DFT results

| crystal | space group | theory | remark | result |
|---|---|---|---|---|
| C₁₆H₁₈CuN₄O₁₂ | P-1, #2 | r2SCAN+rVV10 | - | elastic constant (C11) 60.7 GPa; elastic constant (C12) 16.7 GPa; elastic constant (C13) 49.1 GPa; elastic constant (C22) 23.0 GPa; elastic constant (C23) 13.9 GPa; elastic constant (C33) 72.2 GPa |
| Ca₂Pb intermetallic | Pnma, #62 | DFT-r2SCAN | - | elastic constant (C44) 19.5 GPa; elastic constant (C55) 17.6 GPa; elastic constant (C66) 27.6 GPa |
| lanthanum iridium germanide (LaIrGe₂) | Cmcm, #63 | DFT-r2SCAN | - | elastic constant (C44) 47.2 GPa; elastic constant (C55) 29.8 GPa; elastic constant (C66) 47.3 GPa |
| copper gallium selenide (CuGaSe₂) | P3m1, #156 | DFT-r2SCAN | - | elastic constant (C11) 98.0 GPa; elastic constant (C12) 54.2 GPa; elastic constant (C13) 35.3 GPa; elastic constant (C33) 131 GPa; elastic constant (C44) 21.0 GPa; elastic constant (C14) -1.9 GPa |
| HfPdAu intermetallic | I4mm, #107 | DFT-r2SCAN | - | elastic constant (C11) 223 GPa; elastic constant (C12) 169 GPa; elastic constant (C13) 126 GPa; elastic constant (C33) 309 GPa; elastic constant (C44) 71.3 GPa; elastic constant (C66) 119 GPa |
| Ni₆ZnAl intermetallic | P4/mmm, #123 | DFT-r2SCAN | - | elastic constant (C11) 257 GPa; elastic constant (C12) 169 GPa; elastic constant (C13) 167 GPa; elastic constant (C33) 259 GPa; elastic constant (C44) 141 GPa; elastic constant (C66) 141 GPa |
| (H₃O)LiSO₄ | Pna2₁, #33 | DFT-r2SCAN | - | elastic constant (C11) 60.8 GPa; elastic constant (C12) 35.5 GPa; elastic constant (C13) 19.2 GPa; elastic constant (C22) 62.3 GPa; elastic constant (C23) 25.1 GPa; elastic constant (C33) 43.1 GPa |
| C₂₄H₂₄N₄O₄Si | P-1, #2 | r2SCAN+rVV10 | - | elastic constant (C44) 9.4 GPa; elastic constant (C55) 6.8 GPa; elastic constant (C66) 3.5 GPa; elastic constant (C14) 0.5 GPa; elastic constant (C15) -1.2 GPa; elastic constant (C16) -1.6 GPa |
| Se₂S | P1, #1 | r2SCAN+rVV10 | - | elastic constant (C24) -1.4 GPa; elastic constant (C25) -5.2 GPa; elastic constant (C26) -0.3 GPa; elastic constant (C34) -0.4 GPa; elastic constant (C35) -0.5 GPa; elastic constant (C36) -0.8 GPa |
| glaserite K₃Na(SO₄)₂ | - | DFT-r2SCAN | - | elastic constant (C11) 73.5 GPa; elastic constant (C12) 26.3 GPa; elastic constant (C13) 15.1 GPa; elastic constant (C33) 83.6 GPa; elastic constant (C44) 19.5 GPa; elastic constant (C14) -2.7 GPa |
| manganese iron germanide (MnFe₂Ge₃) | Cmmm, #65 | DFT-r2SCAN | - | elastic constant (C11) 240 GPa; elastic constant (C12) 43.2 GPa; elastic constant (C13) 39.6 GPa; elastic constant (C22) 210 GPa; elastic constant (C23) 45.4 GPa; elastic constant (C33) 247 GPa |
| Bi₂Te₂S | R3m, #160 | r2SCAN+rVV10 | - | elastic constant (C11) 76.5 GPa; elastic constant (C12) 25.5 GPa; elastic constant (C13) 21.3 GPa; elastic constant (C33) 36.6 GPa; elastic constant (C44) 19.5 GPa; elastic constant (C14) -9.8 GPa |
| Ba₂Zn₄InGa₃ intermetallic | P-4m2, #115 | DFT-r2SCAN | - | elastic constant (C11) 97.8 GPa; elastic constant (C12) 16.7 GPa; elastic constant (C13) 37.4 GPa; elastic constant (C33) 83.9 GPa; elastic constant (C44) 42.0 GPa; elastic constant (C66) 27.3 GPa |
| Ti₃Mn₃SiAs₂ | P-62m, #189 | DFT-r2SCAN | - | elastic constant (C11) 221 GPa; elastic constant (C12) 65.7 GPa; elastic constant (C13) 86.4 GPa; elastic constant (C33) 196 GPa; elastic constant (C44) 96.1 GPa |
| Nb2PtSe2S4 | C2/m | r2SCAN+rVV10 | - | elastic constant (C44) 28.4 GPa; elastic constant (C55) 18.5 GPa; elastic constant (C66) 8.7 GPa; elastic constant (C15) 3.8 GPa; elastic constant (C25) 4.8 GPa; elastic constant (C35) 22.5 GPa |
| MoPt₁₂Al₃ intermetallic | P4/mmm, #123 | DFT-r2SCAN | - | elastic constant (C11) 353 GPa; elastic constant (C12) 202 GPa; elastic constant (C13) 200 GPa; elastic constant (C33) 350 GPa; elastic constant (C44) 112 GPa; elastic constant (C66) 118 GPa |
| Ca₂Rh₂Sn₃ intermetallic | C2/m, #12 | DFT-r2SCAN | - | elastic constant (C46) -0.7 GPa |
| cesium uranium chloride (Cs₃UCl₆) | P2₁/c, #14 | r2SCAN+U | - | elastic constant (C11) 16.8 GPa; elastic constant (C12) 13.7 GPa; elastic constant (C13) 9.6 GPa; elastic constant (C22) 24.9 GPa; elastic constant (C23) 8.8 GPa; elastic constant (C33) 20.7 GPa |
| C₁₄H₃₂Br₆P₂Se | P-1, #2 | r2SCAN+rVV10 | - | elastic constant (C44) 5.7 GPa; elastic constant (C55) 5.0 GPa; elastic constant (C66) 5.0 GPa; elastic constant (C14) 0.1 GPa; elastic constant (C15) 0.3 GPa; elastic constant (C16) 4.0 GPa |
| CoCuZnGa intermetallic | P4mm, #99 | DFT-r2SCAN | - | elastic constant (C11) 175 GPa; elastic constant (C12) 133 GPa; elastic constant (C13) 121 GPa; elastic constant (C33) 184 GPa; elastic constant (C44) 93.5 GPa; elastic constant (C66) 103 GPa |
| Rh2Al3 | I4/mmm | DFT-r2SCAN | elastically unstable | elastic constant (C11) 147 GPa; elastic constant (C12) 259 GPa; elastic constant (C13) 137 GPa; elastic constant (C33) 278 GPa; elastic constant (C44) 104 GPa; elastic constant (C66) 102 GPa |
| BaMg₂Zn₂ intermetallic | C2/m, #12 | DFT-r2SCAN | - | elastic constant (C46) 2.4 GPa |
| K₄U₅O₁₅(TeO₃)₂ | P-1, #2 | DFT-r2SCAN | - | elastic constant (C11) 54.7 GPa; elastic constant (C12) 22.5 GPa; elastic constant (C13) 24.1 GPa; elastic constant (C22) 119 GPa; elastic constant (C23) 27.4 GPa; elastic constant (C33) 69.8 GPa |
| RhPtCu₂ intermetallic | C2/m, #12 | DFT-r2SCAN | - | elastic constant (C11) 341 GPa; elastic constant (C12) 133 GPa; elastic constant (C13) 140 GPa; elastic constant (C22) 381 GPa; elastic constant (C23) 170 GPa; elastic constant (C33) 340 GPa |